First-principles data

Calculations on an O atom (bonded to 1 In, 2 Ga and 1 Zn; 2.83 Å from the defect) at interstitial H (charge +1; as a hydroxyl; nearest metals Zn at 2.5 Å, In at 2.5 Å, In at 2.8 Å, In at 2.9 Å and Ga at 2.9 Å) in amorphous In-Ga-Zn oxide (In:Ga:Zn = 3:1:2) with r2SCAN (remark: not checked against measurements; a learned potential made the glass; without the cell's charged background, about 0.2 eV higher per unit of positive charge; with the core hole its sign may differ) yield an initial-state O 1s binding-energy shift (relative to its element's mean in the defect-free film) of -0.03 eV and an initial-state O 1s binding-energy shift (relative to the same atom without the defect) of 0.09 eV.